Simulation summary

Calculations on a neutral Te-on-Hg antisite in HgTeSe2 in C2/m (36-atom cell, from the pure elements) with rVV10 (remark: doubtful) yield a formation energy of 0.84 eV.